Calculated properties

Within r2SCAN, CaB$_{2}$C (P4$_{2}$/mbc) is found to have an atomic volume of 11.1 Å³ per atom.
Within r2SCAN, Ca$_{2}$NiAu$_{3}$Al$_{4}$ (P$\bar{4}$m2) is found to have an enthalpy of formation of -0.62 eV per atom.
Within r²SCAN+rVV10, (NH4)2SrFe(CN)6 (P21/c) is found to have an average electron effective mass of 7.00 m_e.
La$_{2}$IrPdGe$_{4}$ (Amm2) was studied in r2SCAN, where its 5d orbital population per La atom (occupied states) equals 2.1, its E$_{F}$-referenced center of mass of the occupied La 5d partial DOS equals -2.47 eV, its 4f orbital population per La atom (occupied states) equals 0.2, its E$_{F}$-referenced center of mass of the occupied La 4f partial DOS equals -1.75 eV, its 5d orbital population per Ir atom (occupied states) equals 8.0 and its E$_{F}$-referenced center of mass of the occupied Ir 5d partial DOS equals -2.96 eV.